Simulation summary

| formula | case | theory | remark | binding energy E_b of the hafnium 4f7/2 level with respect to the vacuum level of the surface without adsorbates (calibrated to one measured line) [eV] |
|---|---|---|---|---|
| amorphous HfO₂ bearing 6.7 OH groups per square nanometer | surface Hf atom (bonded to 6 O, and to Cl of the adsorbate; 1.3 Å below the adsorbate-free surface's top heavy atom) beside reacted SiMe2Cl2 (split into C2H6ClSi (on O) and Cl (on Hf)), coverage 0.84 per nm² | PBEsol ΔSCF on r2SCAN+rVV10 geometries | its lab check passed, but had no case like this; one small patch, and a learned potential made the glass; its calibration, in a metal, may not carry over; other products may be lower; less sure for a transition metal in a compound | 20.99 |